compound & symmetry & case & functional & result \\
\hline
WInO4 & P-3m1 & -2% biaxial strain in the (10-10) plane & r2SCAN+rVV10 & calculated band gap 4.07 eV \\
TiAu$_2$K$_2$Se$_4$ & C222, no. 21 & - & B3PW91 & onset of strong absorption (10 per μm) 2.860 eV; reflectance at 589 nm 21.66 %; refractive index at 589 nm 2.741; extinction coefficient at 589 nm 0.000; refractive index at 193 nm 2.063; extinction coefficient at 193 nm 1.226 \\